[r²SCAN+rVV10] B3 beryllium selenide: atomization energy per atom = 4.24 eV/atom [experiment: cohesive energy = 725 kJ/mol (heats of formation)]
[RPA] AlRe₂ (I4/mmm), structure relaxed at the r²SCAN level: atomization energy per atom = 6.57 eV/atom
[DFT-r2SCAN] manganese phosphorus triselenide (R3̄): atomization energy per atom = 3.36 eV/atom
[DFT-r2SCAN] galena (PbS) (Fm-3m): atomization energy per atom = 3.55 eV/atom [experiment: cohesive energy = 574.2 kJ/mol (298 K)]
[DFT-r2SCAN] CuInTe2 (I-42d): atomization energy per atom = 3.07 eV/atom [experiment: cohesive energy = 2.78 eV per atom (mass spectrometry)]
[DFT-r2SCAN] Ag₂GeS₃ (Cmc2₁): atomization energy per atom = 3.36 eV/atom
[r²SCAN+rVV10] stannite-type CZTSe: atomization energy per atom = 3.48 eV/atom
[r²SCAN+rVV10] uranium tetraboride (P4/mbm): atomization energy per atom = 6.80 eV/atom [experiment: cohesive energy = 6.36 eV per atom (tetragonal, atomization energy from thermochemical data at 298 K)]
[DFT-r2SCAN] Cd4P2I3 (Pbca): atomization energy per atom = 2.11 eV/atom
[r²SCAN+rVV10] tetraindium triselenide (Pnnm): atomization energy per atom = 3.22 eV/atom
[DFT-r2SCAN] B2 CuSc: atomization energy per atom = 4.23 eV/atom
[r²SCAN+rVV10] NiCO3 (R-3c): atomization energy per atom = 5.69 eV/atom
[diffusion Monte Carlo] body-centered tetragonal niobium dioxide (I4₁/a), structure relaxed at the r²SCAN level: atomization energy per atom = 6.85 eV/atom [experiment: cohesive energy = 6.9272 eV per atom (tetragonal, 0 K)]
[DFT-r2SCAN] silver pyrovanadate (Pbca): atomization energy per atom = 4.60 eV/atom
[r²SCAN+rVV10] EuK₂GeSe₅ (P2₁/c): atomization energy per atom = 3.63 eV/atom
[r²SCAN+rVV10] bytízite (Cu₃SbSe₃): atomization energy per atom = 3.50 eV/atom